optB88-vdW//rev-vdW-DF2 run on reaction Pt(cod)* + O* → Pt* + cyclo[CH(O)CH₂CH₂CHCHCH₂CH₂CH]* on Pt(111), cod: 1,5-cyclooctadiene (remark: this method puts whole depositions too far uphill) finished: reaction energy (each species adsorbed separately) = 1.41 eV
optB88-vdW//rev-vdW-DF2 run on the reaction CH3CH2OH* → CH2CH2OH* + H* on Ru(0001) precovered with 1.9 chd per nm², 1.59 nm² cell, chd: 1,3-cyclohexadiene (remark: not checked against measurements) finished: reaction energy (each species adsorbed separately) = 0.06 eV
rev-vdW-DF2 run on SiH₃Cl(ads) → SiH₃(ads) + Cl(ads) on C54 TiSi₂(111) (Si termination, C₆H₆ precoverage 1.7 nm⁻²), supercell area of 1.82 nm² (remark: not checked against measurements; a pose with a barely broken bond is lower; an adsorbed state may be short-lived) finished: reaction energy (each species adsorbed separately) = -0.27 eV
r²SCAN+rVV10//rev-vdW-DF2 run on Al(CH₃)₃ adsorbed on the Rh (100) facet (remark: the same calculation in rev-vdW-DF2 missed its lab check) finished: adsorption energy (negative if bound) = -2.85 eV, formation energy (against Al(s), CH4(g) and H2(g)) = -0.67 eV
r2SCAN run on amorphous ternary oxide containing indium and gallium in a mole ratio of 3 to 1, O atom (neighbours Ga at 1.92 Å (which has 4 O), Ga at 2.00 Å (5 O), In at 2.32 Å (6 O), In at 2.34 Å (6 O); 2.5 Å from the defect) at an O vacancy (charge +2; the missing O was bonded to 3 In and 1 Ga; nearest metals In at 2.0 Å, In at 2.0 Å, Ga at 2.2 Å, In at 2.6 Å and Ga at 3.7 Å) (remark: not checked against measurements; a learned potential made the glass; without the cell's charged background, about 0.2 eV higher per unit of positive charge; with the core hole its sign may differ) finished: initial-state O 1s binding-energy shift (relative to its element's mean in the defect-free film) = 0.60 eV, initial-state O 1s binding-energy shift (relative to the same atom without the defect) = 0.39 eV
r²SCAN+rVV10 run on shorted capacitor of wurtzite Al0.67Sc0.33N (0001) on Mo(110) and under Ru(0001), 8 cation planes thick, ordered alloy with zigzag chains of the rarer cation, bcc Mo and hcp Ru strained to fit the film, abrupt single-domain model, polarized toward the top interface (remark: not checked against measurements) finished: out-of-plane polarization in the film's middle as a share of the bulk's = 103 %
r2SCAN run on amorphous ternary oxide containing indium and zinc in a mole ratio of 1 to 2, O atom (bonded to 2 In and 2 Zn; to 1 In and 3 Zn without the defect; 2.46 Å from the defect) at an O vacancy holding one H (charge +1; as H on metal; the missing O was bonded to 1 In and 3 Zn; nearest metals Zn at 1.9 Å, Zn at 1.9 Å, In at 2.4 Å, Zn at 2.8 Å and In at 3.0 Å) (remark: such values missed their lab check; a learned potential made the glass; includes a lasting rearrangement of the glass) finished: quadrupole coupling C_Q of ¹⁷O = -1.24 MHz, field-gradient asymmetry η = 0.83
harmonic transition-state theory on r²SCAN+rVV10//rev-vdW-DF2 run on reaction Ti(N(CH3)2)2Cl2* + H* → Ti(N(CH3)2)2Cl* + HCl* on Si/Ti-terminated Ti5Si3(0001) (remark: the same calculation in rev-vdW-DF2 missed its lab check on barriers; run without spin, with rev-vdW-DF2's change with spin added; the program warned about an electronic state; the path's real top is probably higher; probably too high; only an estimate, as no saddle converged) finished: log10 of the forward rate constant in s⁻¹ (200 °C, per site at unit coverages) = -17.2, log10 of the forward rate constant in s⁻¹ (300 °C, per site at unit coverages) = -11.4, log10 of the forward rate constant in s⁻¹ (400 °C, per site at unit coverages) = -7.3, log10 of the backward rate constant in s⁻¹ (300 °C, per site at unit coverages) = 8.7